Formula & Theory & Remark & Result \\
\hline
Mn monomer on Pd(111) & transition-state theory on RPBE with PBEsol's prefactor & the same calculation in r2SCAN+rVV10 missed its lab check on barriers; the slab's magnetism may be an artefact; only a scale, as the barrier is under 3 kT & adatom hop rate per path along the easy diffusion direction at 250 °C 2.2e+11 s⁻¹; adatom hop rate per path along the easy diffusion direction at 400 °C 3.8e+11 s⁻¹ \\
adsorbed Sb monomer on fully Cl-capped Si(111) (one Cl per topmost Si) & transition-state theory on r2SCAN+rVV10 & this method missed its lab check on barriers; a barrier under about 0.01 eV isn't resolved; the adatom is metastable, as it's lower once it enters or rearranges the surface; the prefactor is assumed, and may be tenfold off; only a scale, as the barrier is under 3 kT & adatom hop rate per path along the easy diffusion direction at 25 °C 4.7e+12 s⁻¹; adatom hop rate per path along the easy diffusion direction at 100 °C 6.3e+12 s⁻¹; adatom hop rate per path along the easy diffusion direction at 250 °C 9.3e+12 s⁻¹; adatom hop rate per path along the easy diffusion direction at 400 °C 1.2e+13 s⁻¹ \\
W/Nb(2 ML)/Ta(110) (single adatom, pseudomorphic film) & transition-state theory on r2SCAN+rVV10 & not checked against measurements; the added element's arrangement is assumed & adatom hop rate per path along the easy diffusion direction at 25 °C 3200 s⁻¹; adatom hop rate per path along the easy diffusion direction at 100 °C 180000 s⁻¹; adatom hop rate per path along the easy diffusion direction at 250 °C 1.7e+07 s⁻¹; adatom hop rate per path along the easy diffusion direction at 400 °C 2.2e+08 s⁻¹ \\
Ti monomer on Hf(0001) & transition-state theory on r2SCAN+rVV10 with PBEsol's prefactor & this method missed its lab check on barriers; the slab's magnetism may be an artefact; only a scale, as the barrier is under 3 kT & adatom hop rate per path along the easy diffusion direction at 250 °C 1.1e+11 s⁻¹; adatom hop rate per path along the easy diffusion direction at 400 °C 2.1e+11 s⁻¹ \\
a single Al adatom on Ru(0001) under 1.5% of biaxial compression & transition-state theory on RPBE with r2SCAN+rVV10's prefactor & not checked against measurements; only a scale, as the barrier is under 3 kT & adatom hop rate per path along the easy diffusion direction at 400 °C 3e+11 s⁻¹ \\
adsorbed Ti monomer on compressively strained Ag(111) (3%, biaxial) & transition-state theory on r2SCAN+rVV10 & not checked against measurements; only a scale, as the barrier is under 3 kT & adatom hop rate per path along the easy diffusion direction at 25 °C 1.1e+12 s⁻¹; adatom hop rate per path along the easy diffusion direction at 100 °C 1.2e+12 s⁻¹; adatom hop rate per path along the easy diffusion direction at 250 °C 1.3e+12 s⁻¹; adatom hop rate per path along the easy diffusion direction at 400 °C 1.3e+12 s⁻¹ \\
a single O adatom on Al(110) & transition-state theory on r2SCAN+rVV10 & this method missed its lab check on barriers & adatom hop rate per path along the easy diffusion direction at 25 °C 0.0014 s⁻¹; adatom hop rate per path along the easy diffusion direction at 100 °C 2.1 s⁻¹; adatom hop rate per path along the easy diffusion direction at 250 °C 8800 s⁻¹; adatom hop rate per path along the easy diffusion direction at 400 °C 910000 s⁻¹ \\
single Ti atom adsorbed on the Cu(100) surface at a biaxial tensile strain of 3% & transition-state theory on r2SCAN+rVV10 & not checked against measurements & adatom hop rate per path along the easy diffusion direction at 25 °C 390000 s⁻¹; adatom hop rate per path along the easy diffusion direction at 100 °C 9.6e+06 s⁻¹; adatom hop rate per path along the easy diffusion direction at 250 °C 3.7e+08 s⁻¹; adatom hop rate per path along the easy diffusion direction at 400 °C 2.8e+09 s⁻¹ \\
Ag adatom on monolayer WSe2, biaxial tensile strain ε = 1.5%, single-adatom limit & transition-state theory on rev-vdW-DF2 with r2SCAN+rVV10's prefactor & the same calculation in r2SCAN+rVV10 missed its lab check on barriers; only a scale, as the barrier is under 3 kT & adatom hop rate per path along the easy diffusion direction at 25 °C 8.4e+10 s⁻¹; adatom hop rate per path along the easy diffusion direction at 100 °C 1.3e+11 s⁻¹; adatom hop rate per path along the easy diffusion direction at 250 °C 2.3e+11 s⁻¹; adatom hop rate per path along the easy diffusion direction at 400 °C 3.1e+11 s⁻¹ \\
a single Au adatom on Ir(111) under 3% of biaxial compression & transition-state theory on r2SCAN+rVV10 & not checked against measurements & adatom hop rate per path along the easy diffusion direction at 25 °C 3.5e+09 s⁻¹; adatom hop rate per path along the easy diffusion direction at 100 °C 1.1e+10 s⁻¹; adatom hop rate per path along the easy diffusion direction at 250 °C 4.3e+10 s⁻¹ \\
Zr monomer on Mg(0001) & transition-state theory on PBEsol with r2SCAN+rVV10's prefactor & the same calculation in r2SCAN+rVV10 missed its lab check on barriers; only a scale, as the barrier is under 3 kT & adatom hop rate per path along the easy diffusion direction at 400 °C 1.1e+11 s⁻¹ \\
F monomer on Mo(100) & transition-state theory on RPBE with PBEsol's prefactor & the same calculation in r2SCAN+rVV10 missed its lab check on barriers; the search for paths was incomplete; only a scale, as the barrier is under 3 kT & adatom hop rate per path along the easy diffusion direction at 25 °C 8.3e+11 s⁻¹; adatom hop rate per path along the easy diffusion direction at 100 °C 1.3e+12 s⁻¹; adatom hop rate per path along the easy diffusion direction at 250 °C 2.1e+12 s⁻¹; adatom hop rate per path along the easy diffusion direction at 400 °C 2.7e+12 s⁻¹ \\
single Al atom adsorbed on the Ni(111) surface at a biaxial tensile strain of 1.5% & transition-state theory on RPBE & not checked against measurements; only a scale, as the barrier is under 3 kT & adatom hop rate per path along the easy diffusion direction at 100 °C 2.6e+11 s⁻¹; adatom hop rate per path along the easy diffusion direction at 250 °C 5.2e+11 s⁻¹; adatom hop rate per path along the easy diffusion direction at 400 °C 7.7e+11 s⁻¹ \\
isolated Nb adatom on single-layer hexagonal BN & transition-state theory on r2SCAN+rVV10 & this method missed its lab check on barriers; the search for paths was incomplete; the prefactor is assumed, and may be tenfold off & adatom hop rate per path along the easy diffusion direction at 25 °C 5.1e+06 s⁻¹; adatom hop rate per path along the easy diffusion direction at 100 °C 1.1e+08 s⁻¹; adatom hop rate per path along the easy diffusion direction at 250 °C 3.7e+09 s⁻¹; adatom hop rate per path along the easy diffusion direction at 400 °C 2.8e+10 s⁻¹ \\